First-principles data

r2SCAN+rVV10 gives S<sub>2</sub>Se<sub>2</sub>SnW (space group C2/m) an average distance from the W site to its 6 nearest neighbors of 2.469 angstrom.
r2SCAN+rVV10 gives Hf<sub>3</sub>S<sub>6</sub>Se<sub>2</sub>W (space group C2/m) an average distance from the W site to its 6 nearest neighbors of 2.464 angstrom.